We ran PBEsol on HSE06 geometries on the complex formed by C at the N position and Ga at the Al position in aluminum nitride (AlN) (q = +1, S = 1, approximate C1 symmetry) and found that its net spin on all the Al atoms is 0.20 electrons, its net spin on all the C atoms is 1.04 electrons, its net spin on all the Ga atoms is 0.03 electrons and its net spin on all the N atoms is 0.74 electrons.